First-principles data

Task: estimate the r2SCAN+D3(BJ)-ATM result for a (100) slab of orthorhombic LiInS2 (10.3 Å slab).
Answer: electron affinity (EA) 4.01 eV

Q: What does PBEsol give for a (110) slab of Ba2CdAsBi (Cmc21) (13.7 Å slab)?
A: The electron affinity (EA) is 2.22 eV.

Task: estimate the N12 result for the (001) surface of wolframite-type InVO4 (P2/c) (7.4 Å film).
Answer: electron affinity (EA) 4.88 eV

Q: What does PBEsol+D3 give for a (100) slab of Cu2InGaSe2Te2 (C2) (5.9 Å slab)?
A: The electron affinity (EA) is 3.75 eV.

Task: estimate the HISS result for a (001) slab of CaV2O6 (C2/c) (11.1 Å slab).
Answer: electron affinity (EA) 3.70 eV

Task: estimate the r2SCAN+D3(BJ)-ATM result for a (010) slab of monoclinic double perovskite Sr2InNbO6 (8.6 Å slab).
Answer: electron affinity (EA) 3.01 eV

Task: estimate the HSE06 result for a (11-20) slab of BaZnGe (P63/mmc) (4.4 Å slab) (remark: doubtful: this k-mesh is coarse for a metal).
Answer: electron affinity (EA) 2.06 eV

Q: What does r2SCAN give for the (010) surface of Al5P3As2 (Cm) (7.8 Å film)?
A: The electron affinity (EA) is 4.21 eV.

Q: What does HSE06 give for a (11-20) slab of MgCrF6 (P312) (12.0 Å slab) (remark: doubtful: this k-mesh is coarse for a metal)?
A: The electron affinity (EA) is 9.31 eV.

Q: What does MVS give for a 2D sheet of TlCuS (P4/nmm) (2-layer slab)?
A: The electron affinity (EA) is 2.76 eV.

Task: estimate the LAK result for a 2D sheet of 1T-VBr2 (4-layer slab) (remark: not the ground state).
Answer: electron affinity (EA) 2.85 eV

Task: estimate the HSE06+D3 result for a 2D sheet of Mg2Al2Se3Te2 (P-3m1) (2-layer slab).
Answer: electron affinity (EA) 2.96 eV

Task: estimate the PBEsol result for a (001) slab of T-YNbO4 (10.9 Å slab).
Answer: electron affinity (EA) 3.59 eV

Task: estimate the LDA result for the (100) surface of Sc4GeO8 (C2/m) (15.1 Å film).
Answer: electron affinity (EA) 5.30 eV

Task: estimate the PBEsol result for a (100) slab of Tl4InBr5 (I4/m) (15.5 Å slab).
Answer: electron affinity (EA) 3.31 eV

Q: What does r2SCAN give for a (10-10) slab of CsIBr2 (R-3m) (7.4 Å slab)?
A: The electron affinity (EA) is 4.06 eV.